First-principles data

| Crystal | System | Theory | Remark | Result |
|---|---|---|---|---|
| W on Zr's site in amorphous Zr41Si11N48 | mean over sites | RPBE on r²SCAN geometries | not checked against measurements; a learned potential made the glass; sites were chosen for an easy hop of the host's atom | dopant–vacancy pair binding energy, adjacent Zr vacancy, positive if attractive 0.17 eV; relative activation energy for vacancy hopping vs Zr (barrier difference less binding) -0.24 eV |
| amorphous ZrB2 with one Zr atom replaced by Y | averaged over sites | RPBE on r²SCAN geometries | not checked against measurements; a learned potential made the glass; sites were chosen for an easy hop of the host's atom | dopant–vacancy pair binding energy, adjacent Zr vacancy, positive if attractive 0.15 eV; vacancy exchange barrier with a neighboring Zr vacancy 0.95 eV; relative activation energy for vacancy hopping vs Zr (barrier difference less binding) -0.67 eV |
| V on Zr's site in amorphous Ru50Zr50 | mean over sites | r2SCAN meta-GGA | not checked against measurements; a learned potential made the glass; only 1 site gave a value; sites were chosen for an easy hop of the host's atom | dopant–vacancy pair binding energy, adjacent Zr vacancy, positive if attractive -0.25 eV; vacancy exchange barrier with a neighboring Zr vacancy 0.46 eV |